Calculated properties

formula	space group	case	functional	remark	result
MnIr2Co	P4/mmm	-	mBEEF	-	net spin moment 1.1 μB/atom
ordered NaSrZn0.5Hg0.5Bi	P-4m2	(3,3) superlattice	r²SCAN	-	E_f -0.6 eV atom⁻¹
NbTiWCo	P4mm	-	r2SCAN-L	doubtful: it includes the strain energy of another functional's geometry	E_f -0.1 eV atom⁻¹
ScZrP2	R-3m	-	GGA-PBEsol	-	mean atomic volume 18 Å³ per atom